{"formula": "LaAgCu2F8", "sg": "I-4", "xc": "DFT-r2SCAN", "elastic constant C11 [GPa]": 127, "elastic constant C12 [GPa]": 85.1, "elastic constant C13 [GPa]": 39.1, "elastic constant C33 [GPa]": 37.9, "elastic constant C44 [GPa]": 12.8, "elastic constant C66 [GPa]": 43.5}
{"formula": "CrSO4·5H2O", "sg": "P-1, #2", "xc": "r2SCAN+U+rVV10", "elastic constant C24 [GPa]": 2.9, "elastic constant C25 [GPa]": -4.3, "elastic constant C26 [GPa]": 1.7, "elastic constant C34 [GPa]": 0.1, "elastic constant C35 [GPa]": -2.7, "elastic constant C36 [GPa]": -1.5}
{"formula": "BeSiAsP", "sg": "I212121", "xc": "DFT-r2SCAN", "elastic constant C44 [GPa]": 84.6, "elastic constant C55 [GPa]": 84.8, "elastic constant C66 [GPa]": 84.0}
{"formula": "α-Zn3(PO4)2", "sg": "C2/c", "xc": "DFT-r2SCAN", "elastic constant C44 [GPa]": 36.6, "elastic constant C55 [GPa]": 23.8, "elastic constant C66 [GPa]": 25.6, "elastic constant C15 [GPa]": -1.4, "elastic constant C25 [GPa]": -4.0, "elastic constant C35 [GPa]": -2.2}
{"formula": "intermetallic GdNi3", "sg": "R-3m, #166", "xc": "DFT-r2SCAN", "elastic constant C11 [GPa]": 221, "elastic constant C12 [GPa]": 111, "elastic constant C13 [GPa]": 88.4, "elastic constant C33 [GPa]": 235, "elastic constant C44 [GPa]": 56.9, "elastic constant C14 [GPa]": 9.3}
{"formula": "intermetallic V2Ni3Pd2", "sg": "C2/m, #12", "xc": "DFT-r2SCAN", "elastic constant C46 [GPa]": -9.9}
{"formula": "intermetallic LaNi3CuAl", "sg": "P2/m, #10", "xc": "DFT-r2SCAN", "elastic constant C11 [GPa]": 188, "elastic constant C12 [GPa]": 97.6, "elastic constant C13 [GPa]": 85.0, "elastic constant C22 [GPa]": 214, "elastic constant C23 [GPa]": 89.4, "elastic constant C33 [GPa]": 174}
{"formula": "V2Te2O9", "sg": "P21/c", "xc": "DFT-r2SCAN", "elastic constant C11 [GPa]": 97.9, "elastic constant C12 [GPa]": 12.7, "elastic constant C13 [GPa]": 13.9, "elastic constant C22 [GPa]": 55.0, "elastic constant C23 [GPa]": 23.3, "elastic constant C33 [GPa]": 59.6}
{"formula": "Ca2CuP2 (calcium copper phosphide)", "sg": "C2/m, #12", "xc": "DFT-r2SCAN", "elastic constant C44 [GPa]": 46.7, "elastic constant C55 [GPa]": 61.3, "elastic constant C66 [GPa]": 30.3, "elastic constant C15 [GPa]": -19.5, "elastic constant C25 [GPa]": -2.9, "elastic constant C35 [GPa]": -6.2}
{"formula": "intermetallic ZrMo", "sg": "Imma, #74", "xc": "DFT-r2SCAN", "elastic constant C11 [GPa]": 269, "elastic constant C12 [GPa]": 103, "elastic constant C13 [GPa]": 81.8, "elastic constant C22 [GPa]": 208, "elastic constant C23 [GPa]": 118, "elastic constant C33 [GPa]": 230}
{"formula": "Ca2LaNi4Ga2", "sg": "C2/m", "xc": "DFT-r2SCAN", "elastic constant C44 [GPa]": 46.2, "elastic constant C55 [GPa]": 19.5, "elastic constant C66 [GPa]": 24.3, "elastic constant C15 [GPa]": -5.1, "elastic constant C25 [GPa]": -4.3, "elastic constant C35 [GPa]": 8.5}
{"formula": "Ag6HfF12 (silver hafnium fluoride)", "sg": "R-3, #148", "xc": "DFT-r2SCAN", "elastic constant C11 [GPa]": 70.6, "elastic constant C12 [GPa]": 51.2, "elastic constant C13 [GPa]": 53.4, "elastic constant C33 [GPa]": 87.0, "elastic constant C44 [GPa]": 8.6, "elastic constant C14 [GPa]": -0.4}